Calculated properties

formula & space group & theory & remark & heat of formation [eV per atom] \\
\hline
Ag₂GeSiS₄ & Fmm2, No. 42 & rMS-RPBEl & - & -0.22 \\
NbIrSi & F4̄3m, No. 216 & rSCAN & - & -0.83 \\
Ga₅As₂Sb₃ & Imm2, No. 44 & PET-OMat-S (machine-learned potential) & - & -0.20 \\
ScHfS & P4/nmm, No. 129 & DFT (PBEsol) & - & -1.25 \\
Sr2Ir3Ag & R-3m & r2SCAN meta-GGA & - & -0.22 \\
MoAlN₂ & I4₁/amd, No. 141 & r2SCAN meta-GGA & - & -0.68 \\
Ga2Al2PSbAs2 & Fmm2 & DFT-LDA & - & -0.35 \\
CsYIn2I4Br2 & P1 & r2SCAN meta-GGA & - & -1.46 \\
YScIrZn & F4̄3m, No. 216 & r2SCAN-L & - & -0.68 \\
SnPb₆Si & P3m1, No. 156 & r2SCAN meta-GGA & - & 0.26 \\
3R beta-CuCNS & R3m, No. 160 & SCAN & doubtful: it includes the strain energy of another functional's geometry & 0.09 \\
ZrSc₃In₂Al₂ & I4mm, No. 107 & PET-MAD-S 1.6 (machine-learned potential) & - & -0.49 \\
InGa₄P₄Sb & Cm, No. 8 & HSE06 hybrid DFT & - & -0.39 \\
ZrPbO4 & I41/a & AM05 & doubtful: it includes the strain energy of another functional's geometry & -2.07 \\
Mg2ZnO3 & Cc & PBEsol+D3(BJ) & doubtful: it includes the strain energy of another functional's geometry & -2.29 \\
RbMgAuSe2 & Cmme & SOGGA & - & -0.86 \\
TiPdAl5 & P4/mmm & DFT (PBEsol) & - & -0.45 \\
Pb₂HgZnTe₄ & Pmm2, No. 25 & DFT-LDA & doubtful: it relaxed to a cell whose proportions differ from the given one's by over 8% & -0.12 \\
Na₂ZnSnS₄ & I4̄2m, No. 121 & r2SCAN+D3(BJ)+SOC & - & -1.01 \\
SiGe₉ & I4̄m2, No. 119 & DFT (PBEsol) & - & 0.01 \\
BeGeP2 & I-42d & PET-OMAD-S (machine-learned potential) & - & -0.28 \\
Mg₅Se₂Te₃ & R3m, No. 160 & LAK & doubtful: it includes the strain energy of another functional's geometry & -1.12 \\
SrTiN2 & P4/nmm & DFT-LDA & - & -1.99 \\
Sc3AlGeO8 & Cm & r2SCAN meta-GGA & - & -3.14 \\
Tl3VSe3S & R3m & r2SCAN meta-GGA & - & -0.68 \\
Ca2RhAuN & P4/mmm & DFT-LDA & - & -0.88 \\
In2S2Te & R3m & vdW-DF2 & - & -0.43 \\
Ba₂AlTaO₆ & P4/mmm, No. 123 & HSE06 hybrid DFT & doubtful: it includes the strain energy of another functional's geometry & -3.10 \\
KLiGeF₆ & P312, No. 149 & PBEsol+D3(BJ) & - & -2.81 \\
LaRhAl₅ & P4/mmm, No. 123 & PET-OMAD-S (machine-learned potential) & - & -0.53 \\
ZrSn₂S₆ & R3̄, No. 148 & optB88-vdW & doubtful: it includes the strain energy of another functional's geometry & -0.87 \\
CaAlGa2 & Cmcm & SevenNet-0 (machine-learned potential) & - & -0.39 \\